First-principles data

Compound, Symmetry, Method, C11 [GPa], C12 [GPa], C13 [GPa], C33 [GPa], C44 [GPa], C14 [GPa]
V4W3Ru2, "P-3m1, no. 164", DFT (r2SCAN), 437, 185, 195, 420, 140, 20.4